Computed values

At the r²SCAN level, LaPd<sub>3</sub>Se<sub>4</sub> (Pm-3n) shows a mean Bader basin volume (La) of 20.5 Å³, a mean Bader basin volume (Pd) of 20.6 Å³ and a mean Bader basin volume (Se) of 23.7 Å³. According to r²SCAN+rVV10, C<sub>14</sub>H<sub>15</sub>N<sub>3</sub>OS (P2<sub>1</sub>) has an electron effective mass of 3.60 electron masses.